We ran DFT-PBE on a neutral Au-on-K antisite defect in AuF4K [I4/mcm, #140] (24-atom supercell) and found that its average nearest-neighbor outward relaxation at the defect site is -0.115 Å and its largest displacement of a host atom is 0.160 Å.
We ran DFT-PBEsol on a neutral Al vacancy (next to 12 Al) in Al6Ga [C2/m, #12] (35-atom supercell) and found that its average nearest-neighbor outward relaxation at the defect site is -0.048 Å and its largest displacement of a host atom is 0.058 Å.
We ran DFT-PBEsol on a neutral Mg vacancy in MgSe2Zn [P3m1, #156] (36-atom supercell) and found that its average nearest-neighbor outward relaxation at the defect site is -0.218 Å and its largest displacement of a host atom is 0.261 Å.
When a neutral Te vacancy (next to 1 Cd and 3 Zn) in CdTe2Zn [P3m1, #156] (36-atom supercell) is calculated with DFT-PBE, the average nearest-neighbor outward relaxation at the defect site is -0.048 Å and the largest displacement of a host atom is 1.430 Å.
When a neutral Sn-on-Na antisite defect in NaPSn [P63mc, #186] (24-atom supercell) is calculated with DFT (r2SCAN), the average nearest-neighbor outward relaxation at the defect site is -0.079 Å and the largest displacement of a host atom is 0.082 Å.
We ran DFT (r2SCAN) on a neutral Si vacancy (5-fold site) in IrLaSi3 [I4mm, #107] (45-atom supercell) and found that its average nearest-neighbor outward relaxation at the defect site is 0.172 Å and its largest displacement of a host atom is 0.211 Å.
We ran DFT-PBEsol on a neutral Mo vacancy (site 1 of 2) in WMoN2 [Pmm2] (32-atom cell) and found that its average nearest-neighbor outward relaxation at the defect site is 0.057 Å and its largest displacement of a host atom is 0.079 Å.
We ran DFT (r2SCAN) on a neutral O vacancy in rock-salt OSr [Fm-3m, #225] (32-atom supercell) and found that its average nearest-neighbor outward relaxation at the defect site is 0.063 Å and its largest displacement of a host atom is 0.063 Å.
When a neutral Mo vacancy in MoSSe3W [P3m1, #156] (24-atom supercell at -2% (0001) epitaxial strain) is calculated with PBE+D3(BJ), the average nearest-neighbor outward relaxation at the defect site is -0.097 Å and the largest displacement of a host atom is 0.105 Å.
When a neutral Pt vacancy (next to 6 Te) in mitrofanovite Pt3Te4 (28-atom supercell) is calculated with DFT-PBE, the average nearest-neighbor outward relaxation at the defect site is -0.070 Å and the largest displacement of a host atom is 0.420 Å.
When a neutral Mo vacancy (site 1 of 2) in MoN [P63/mmc] (32-atom cell) is calculated with DFT-PBEsol, the average nearest-neighbor outward relaxation at the defect site is 0.029 Å and the largest displacement of a host atom is 0.166 Å.
When a neutral Pt vacancy in AgAs2PtSr2 [P-6m2, #187] (24-atom supercell) is calculated with DFT-PBEsol, the average nearest-neighbor outward relaxation at the defect site is 0.089 Å and the largest displacement of a host atom is 0.089 Å.
We ran DFT-PBE on a neutral Hg vacancy in CdHgSe2 [P3m1, #156] (36-atom supercell) and found that its average nearest-neighbor outward relaxation at the defect site is -0.182 Å and its largest displacement of a host atom is 0.188 Å.
When a neutral N vacancy (site 1 of 3) in CHfN3Zr3 [R3m, #160] (32-atom supercell) is calculated with DFT-PBEsol, the average nearest-neighbor outward relaxation at the defect site is 0.052 Å and the largest displacement of a host atom is 0.056 Å.
We ran PBE+D3(BJ) on a neutral Bi vacancy in BiISe [Pnma, #62] (24-atom supercell) and found that its average nearest-neighbor outward relaxation at the defect site is -0.556 Å and its largest displacement of a host atom is 1.661 Å.
When a neutral Ge-on-Sn antisite in Si3Ge2Sn [P3m1] (24-atom cell) is calculated with DFT-PBEsol, the average nearest-neighbor outward relaxation at the defect site is -0.117 Å and the largest displacement of a host atom is 0.139 Å.